Task: estimate the r2SCAN meta-GGA result for Li5Mn4Ga5CrTe15 (Cm) (temperature: 300) (remark: without scattering by spins).
Answer: lattice thermal conductivity in its best direction at 300 K by the Boltzmann equation in r2SCAN 1.13 W/(m K), mean lattice thermal conductivity with one isotope of each element at 300 K by the Boltzmann equation in r2SCAN 0.97 W/(m K), lattice thermal conductivity along a at 300 K by the Boltzmann equation in r2SCAN 0.69 W/(m K), lattice thermal conductivity along b at 300 K by the Boltzmann equation in r2SCAN 1.13 W/(m K) and lattice thermal conductivity along c at 300 K by the Boltzmann equation in r2SCAN 1.06 W/(m K)

Task: estimate the r2SCAN meta-GGA result for zincblende CdSe (temperature: 300, grain: 50).
Answer: lattice thermal conductivity in its best direction at 300 K by the Boltzmann equation in r2SCAN 8.25 W/(m K), mean lattice thermal conductivity with one isotope of each element at 300 K by the Boltzmann equation in r2SCAN 8.51 W/(m K), share of the heat-carrying phonons' scattering that is by four-phonon collisions at 300 K by the Boltzmann equation in r2SCAN 37.0 %, free path beyond which half of the heat is carried at 300 K by the Boltzmann equation in r2SCAN 193.5 nm, lattice thermal conductivity along a at 300 K by the Boltzmann equation in r2SCAN 8.25 W/(m K) and lattice thermal conductivity along b at 300 K by the Boltzmann equation in r2SCAN 8.25 W/(m K)
Experimentally, CdSe (hexagonal, point group 6mm, P63mc) has a thermal conductivity of 6.2 W/(m K) (single crystal, in the basal plane, 293 K).

Q: What does r2SCAN+rVV10 give for orthorhombic SrBeI₄ (#52)?
A: The lattice thermal conductivity in its best direction at 300 K by the Boltzmann equation in r2SCAN is 0.77 W/(m K).

Task: estimate the r2SCAN meta-GGA result for trigonal LuAlTeO₆ (#149) (temperature: 300).
Answer: lattice thermal conductivity in its best direction at 300 K by the Boltzmann equation in r2SCAN 13.67 W/(m K), mean lattice thermal conductivity with one isotope of each element at 300 K by the Boltzmann equation in r2SCAN 13.08 W/(m K), share of the heat-carrying phonons' scattering that is by four-phonon collisions at 300 K by the Boltzmann equation in r2SCAN 3.0 %, free path beyond which half of the heat is carried at 300 K by the Boltzmann equation in r2SCAN 62.5 nm, lattice thermal conductivity along a at 300 K by the Boltzmann equation in r2SCAN 13.67 W/(m K) and lattice thermal conductivity along b at 300 K by the Boltzmann equation in r2SCAN 13.67 W/(m K)